DFT results

Crystal; Symmetry; Method; Largest spin moment within a sphere [μB]
Ce2 Mn1 O2 Te2; C2/m; DFT (r2SCAN); 3.94